A surface Al atom (bonded to 2 F and 3 O, and to Si of the adsorbate; 0.7 Å below the adsorbate-free surface's top heavy atom) beside reacted SiH2 (turned into FH2Si (with F from the slab, on Al)) on fluorinated α-Al2O3(0001), with 15.3 bridging F per nm² (coverage 0.73 per nm²) was studied in HSE06 ΔSCF on r2SCAN+rVV10 geometries (remark: its lab check passed, but had no case like this; other products may be lower), where its core-level Al 2p3/2 binding-energy shift (relative to the substrate's own line) equals -0.41 eV.